DFT-PBE predicts that In₄PAsSb₂ in #160 (-1% biaxial strain in the (0001) plane) (remark: doubtful) has a density of electronic states g(E) within roughly 0.2 eV on either side of the Fermi level of 0.048 states/eV per atom.

PET-MAD-S 1.6 (machine-learned potential) gives HfNb₃WC₅ in #160 an atomic volume of 11 A^3/atom.